mBEEF predicts that BS (No. 164) (remark: doubtful: it includes the strain energy of another functional's geometry) has an energy relative to the R3m structure of -7.02 meV/atom. GGA-PBEsol predicts that IrSnSe (No. 14) has a mean electron mass of 2.74 m_e. N12 gives AgGaGe5 (P4/mmm) an energy of formation of 0.2 eV/atom. PBE0 predicts that Mg3Zn2S3Se2 (No. 8) has a calculated band gap of 4.0 eV. PET-OMat-S (machine-learned potential) predicts that LaHfGe (No. 129) has a volume of 25 Å³/atom. LDA predicts that Heusler Rh2CuSn (Fm-3m) has an energy of formation of -0.3 eV/atom. GGA-PBEsol predicts that Hf2AlSi2 (No. 12) has a volume of 16 Å³/atom. r²SCAN gives IrPtNiSi3 (R3m) (on the lattice of CoPtNiSi3) a lowest optical phonon at the zone centre (negative if imaginary) of 88.91 cm⁻¹.